DFT results

crystal & space group & system & functional & remark & result \\
\hline
AlP & F-43m, #216 & in shear on (111) along [11-2], other stresses relaxed & r2SCAN meta-GGA & - & relative change in shear-plane spacing at 21% shear strain -0.4 %; relative change in shear-plane spacing at 24.5% shear strain -0.6 %; relative change in shear-plane spacing at 28% shear strain -0.9 %; relative change in shear-plane spacing at 31.5% shear strain -1.3 %; relative change in shear-plane spacing at 35% shear strain -1.7 %; relative change in shear-plane spacing at 38.5% shear strain -2.1 % \\
GaP & F-43m, #216 & in shear on (111) along [-1-12], other stresses relaxed & r2SCAN meta-GGA & - & relative change in shear-plane spacing at 21% shear strain 1.6 %; relative change in shear-plane spacing at 24.5% shear strain 2.2 %; relative change in shear-plane spacing at 28% shear strain 2.9 %; relative change in shear-plane spacing at 30.2% shear strain 3.3 %; relative change in shear-plane spacing at 31.5% shear strain 3.5 %; relative change in shear-plane spacing at 33.2% shear strain 3.9 % \\
SiC & P6$_3$mc, #186 & wurtzite structure, in shear on (0001) along [1-100], other stresses relaxed & r2SCAN meta-GGA & - & relative change in shear-plane spacing at 1.4% shear strain 0.0 %; relative change in shear-plane spacing at 3.5% shear strain 0.0 %; relative change in shear-plane spacing at 7% shear strain 0.1 %; relative change in shear-plane spacing at 10.5% shear strain 0.2 %; relative change in shear-plane spacing at 14% shear strain 0.2 %; relative change in shear-plane spacing at 17.5% shear strain 0.3 % \\
ZnS & P63mc & wurtzite structure, in shear on (0001) along [1-100], other stresses relaxed & r2SCAN meta-GGA & - & relative change in shear-plane spacing at 35% shear strain -1.3 % \\
BAs & F-43m & in shear on (110) along [001], other stresses relaxed & r2SCAN meta-GGA & - & relative change in shear-plane spacing at 1.4% shear strain 0.0 %; relative change in shear-plane spacing at 3.5% shear strain 0.0 %; relative change in shear-plane spacing at 7% shear strain 0.2 %; relative change in shear-plane spacing at 10.5% shear strain 0.4 %; relative change in shear-plane spacing at 14% shear strain 0.8 %; relative change in shear-plane spacing at 17.5% shear strain 1.4 % \\
Ge & Fd-3m & ordered alloy with Al on 1 of 16 Ge sites, neutral Ge15Al cell of symmetry F-43m, in shear on (111) along [11-2], other stresses relaxed & r2SCAN meta-GGA & - & relative change in shear-plane spacing at 21% shear strain 0.0 %; relative change in shear-plane spacing at 24.5% shear strain -0.1 %; relative change in shear-plane spacing at 28% shear strain -0.2 %; relative change in shear-plane spacing at 31.5% shear strain -0.3 %; relative change in shear-plane spacing at 35% shear strain -0.5 % \\
CaO & Fm-3m & in shear on (111) along [11-2], other stresses relaxed & r2SCAN meta-GGA & past the first instability in r2SCAN & relative change in shear-plane spacing at 21% shear strain 3.8 %; relative change in shear-plane spacing at 24.5% shear strain 5.0 %; relative change in shear-plane spacing at 28% shear strain 6.2 %; relative change in shear-plane spacing at 31.5% shear strain 7.6 %; relative change in shear-plane spacing at 35% shear strain 8.8 %; relative change in shear-plane spacing at 38.5% shear strain 10.2 % \\